First-principles data

According to hybrid DFT (HSE06), interstitial As in rhombohedral Bi2Se3 [R-3m] has a nearest-neighbour As–Se distance, charge state +3 of 2.68 Å and a nearest-neighbour As–Se distance, charge state -1 of 2.34 Å.